Computed values

Crystal & Space group & Functional & Remark & Result & measured \\
\hline
Ca3Zn4Ga7 & No. 71 & a learned potential, at 300 K with vibrations, on a structure that the potential relaxed and DFT didn't & - & volume at room temperature from a machine-learned potential including vibrational effects 19.54 Å3/atom & - \\
LuAsO4 & No. 141 & r2SCAN+rVV10 & - & magnetic moment per atom 0.0 μ_B/atom & - \\
CsSb & I4/mmm & r2SCAN+rVV10 & - & calculated band-gap energy 0.0 eV & CsSb (P212121): band gap = 0.8 eV \\
NbOClF & No. 5 & r2SCAN+rVV10 with independent particles and HSE06's gap, where absorption reaches 1 per μm & by direct transitions alone, 0.27 eV above the indirect gap & photon energy at which the absorption coefficient reaches 1 μm⁻¹ 2.00 eV & - \\